Task: estimate the HSE06 result for Cs2KRbAu2P2 (Pm) (at 4 GPa).
Answer: longest center-to-vertex distance in the P coordination polyhedron 2.391 Å and volumetric change -13.67 %

Task: estimate the r²SCAN result for Al4P2AsSb (Amm2).
Answer: longest center-to-vertex distance in the P coordination polyhedron 2.444 Å

Q: What does r²SCAN give for Ta2NbAsP2 (Amm2) (-3% [001] uniaxial strain)?
A: The longest center-to-vertex distance in the P coordination polyhedron is 2.547 Å and the average Poisson strain is 0.820 %.

Task: estimate the r²SCAN result for MnP-type WP (Pnma) (under biaxial strain of +1% in the (010) plane).
Answer: longest center-to-vertex distance in the P coordination polyhedron 2.835 Å and strain along the (010) plane normal -0.772 %

Task: estimate the r²SCAN result for B3NP2 (Imm2) (+2.4% uniaxial strain along [001]).
Answer: longest center-to-vertex distance in the P coordination polyhedron 1.975 Å and average Poisson strain -0.410 %

Task: estimate the r²SCAN result for KNa2POS3 (Cm) (at a pressure of 1 GPa).
Answer: longest center-to-vertex distance in the P coordination polyhedron 1.531 Å and volumetric change -3.826 %

Q: What does r²SCAN give for GaAl3N3P (Cm) (under biaxial strain of +1.5% in the (010) plane)?
A: The longest center-to-vertex distance in the P coordination polyhedron is 2.263 Å and the strain along the (010) plane normal is -0.853 %.

Q: What does r²SCAN give for NbP2 (C2/m) (under biaxial strain of -1% in the (001) plane)?
A: The longest center-to-vertex distance in the P coordination polyhedron is 2.857 Å and the strain along the (001) plane normal is 0.713 %.

Task: estimate the r²SCAN result for In5P2As2Sb (Cm) (+1.6% [100] uniaxial strain).
Answer: longest center-to-vertex distance in the P coordination polyhedron 2.596 Å and average Poisson strain -0.369 %

Q: What does r²SCAN give for In2Al3As3P2 (Imm2) (at a pressure of 4 GPa)?
A: The longest center-to-vertex distance in the P coordination polyhedron is 2.499 Å and the volumetric change is -4.798 %.

Task: estimate the r²SCAN result for AlGaNP (P1).
Answer: longest center-to-vertex distance in the P coordination polyhedron 2.357 Å

Q: What does HSE06 give for InGa3PSb2As (Pmm2) (-2% [001] uniaxial strain)?
A: The longest center-to-vertex distance in the P coordination polyhedron is 2.560 Å and the average Poisson strain is 0.645 %.

Q: What does r²SCAN give for ordered AlP0.5As0.5 (Pmc21) (+1.5% [100] uniaxial strain)?
A: The longest center-to-vertex distance in the P coordination polyhedron is 2.394 Å and the average Poisson strain is -0.365 %.

Q: What does HSE06 give for Cd3In2GaP3Se3 (Cm) (under biaxial strain of +1.6% in the (010) plane)?
A: The longest center-to-vertex distance in the P coordination polyhedron is 2.598 Å and the strain along the (010) plane normal is -1.138 %.

Task: estimate the r²SCAN result for WP2 (Cmc21) (-1% biaxial strain in the (100) plane).
Answer: longest center-to-vertex distance in the P coordination polyhedron 2.145 Å and strain along the (100) plane normal 0.672 %

Q: What does HSE06 give for KAu2PSe4 (I222)?
A: The longest center-to-vertex distance in the P coordination polyhedron is 2.234 Å.